First-principles data

1. rhombohedral Bi2Te3 in R-3m, rhombohedral, titanium in an interstitial position: r2SCAN+rVV10 distance from the Ti atom to its nearest neighbour, Te (charge +3) 2.83 Å, distance from the Ti atom to its nearest neighbour, Te (charge +2) 2.87 Å